DFT results

Crystal, System, Functional, Remark, Mean optical permittivity
tetragonal (P42/nmc) ZrO2 with Sr on 3.12% of the cation sites and compensating vacancies on 1.56% of the O sites, "clamped to the polar phase's (111) plane at -1% biaxial strain, in its own lowest orientation, one quasi-random Zr31SrO63 cell", r2SCAN, "not checked against measurements; the tetragonal cell is distorted, and is tetragonal only on average", 4.98
"tetragonal (P42/nmc) ZrO2 with Al on 12.5% of the cation sites, Ge on 6.25% of the cation sites and compensating vacancies on 3.12% of the O sites", "stress-free, one quasi-random Zr26Al4Ge2O62 cell", r2SCAN+rVV10, "not checked against measurements; the tetragonal cell is distorted, and is tetragonal only on average", 4.74
"Sn-substituted HfO2 (monoclinic, P21/c) with a Sn cation fraction of 6.25%", "stress-free, one quasi-random Hf30Sn2O64 cell", r2SCAN, not checked against measurements, 4.54
"tetragonal Hf0.5Zr0.5O2:Ce (P42/nmc, Ce at 12.5% of cations)", "clamped to the polar phase's (001) plane at -2% biaxial strain, in its own lowest orientation, one quasi-random Hf14Zr14Ce4O64 cell", r2SCAN, "not checked against measurements; the tetragonal cell is distorted, and is tetragonal only on average", 5.11
"C-substituted Hf0.5Zr0.5O2 (monoclinic, P21/c) with a C cation fraction of 6.25%", "stress-free, one quasi-random Hf15Zr15C2O64 cell", r2SCAN+rVV10, not checked against measurements, 4.56
tetragonal (P42/nmc) ZrO2 with Ga on 6.25% of the cation sites and V on 6.25% of the cation sites, "stress-free, one quasi-random Zr28Ga2V2O64 cell", r2SCAN+rVV10, "not checked against measurements; the tetragonal cell is distorted, and is tetragonal only on average", 5.09
"monoclinic Hf0.5Zr0.5O2, space group P21/c, doped with zinc (9.38% of cation sites) and containing 4.69% compensating oxygen vacancies", "stress-free, one quasi-random Zr15Hf14Zn3O61 cell", HSE06, not checked against measurements, 4.26
polar orthorhombic (Pca21) HfO2 with Sc on 6.25% of the cation sites and compensating vacancies on 1.56% of the O sites, "stress-free, one quasi-random Hf30Sc2O63 cell", LDA, not checked against measurements, 5.12